Calculated properties

substitutional Cr on the Al site at the Σ3 (111)[1-10] symmetric tilt grain boundary of CsCl-type RhAl, solute concentration at the boundary of 1 atom/0.61 nm² | RPBE (remark: not checked against measurements) | segregation energy from a substitutional site in bulk RhAl (negative if bound) (most stable site) 0.03 eV